Simulation summary

According to r²SCAN, As on the Ga site in wurtzite GaN (space group P6$_3$mc) (zero net charge) has an As-N bond length (3 nearest N atoms) of 1.94 Å, an As–N bond-stretching force constant (3 nearest N neighbours) of 8.1 eV/Å², a distance between As and its 4th closest N neighbour of 2.72 Å and a bond-stretching force constant k between As and its 4th closest N atom of 0.3 eV/Å².

At the GGA-PBEsol level, As on B's site in BN (space group F-43m) (charge +1, 1 unpaired electron) (remark: from a small supercell, whose images affect the defect strongly) shows an As-N bond length (3 nearest N atoms) of 1.78 Å, an As–N bond-stretching force constant (3 nearest N neighbours) of 20.0 eV/Å², a distance between As and its 4th closest N neighbour of 1.83 Å and a bond-stretching force constant k between As and its 4th closest N atom of 15.0 eV/Å².

At the GGA-PBEsol level, As on In's site in wurtzite InN (space group P63mc) (charge +2) shows a shortest As–N interatomic distance of 1.87 Å and an interatomic distance r between As and its 2nd–4th closest N atoms of 1.87 Å.